First-principles data

1. Sc<sub>4</sub>S<sub>4</sub>TeSe in C2/m, monoclinic: r2SCAN formation energy -2.03 eV/atom